First-principles data

Nb3V3O8 (P2_1/m, no. 11) by r²SCANh => theoretical minimum direct band gap 1.54 eV, D_calc 6.00 g/cm3, energy above the convex hull of competing phases 44 meV/atom